In2Ga6AsPSb6 (Imm2, #44) / DFT (PBEsol) / ΔH_f -0.1 eV atom⁻¹